| Formula | Case | Method | Remark | Vacancy-hop activation energy relative to Ru self-diffusion (migration barrier difference minus binding energy) [eV] |
|---|---|---|---|---|
| substitutional phosphorus on an ruthenium site in a-Ru50Zr50 | unweighted average over sites | PBEsol on r²SCAN geometries | the same calculation in r2SCAN missed its lab check; a learned potential made the glass; sites were chosen for an easy hop of the host's atom | -0.36 |
| Pd on Ru's site in amorphous Ru72B28 | mean over sites | PBEsol on r²SCAN geometries | the same calculation in r2SCAN missed its lab check; a learned potential made the glass; some hops differ from the host atom's; sites were chosen for an easy hop of the host's atom | -0.64 |
| substitutional zinc on an ruthenium site in a-Ru70Ta30 | unweighted average over sites | RPBE on r²SCAN geometries | the same calculation in r2SCAN missed its lab check; a learned potential made the glass; sites were chosen for an easy hop of the host's atom | -0.47 |
| Pt on Ru's site in amorphous Ru50Zr50 | mean over sites | PBEsol on r²SCAN geometries | the same calculation in r2SCAN missed its lab check; a learned potential made the glass; sites were chosen for an easy hop of the host's atom | -0.06 |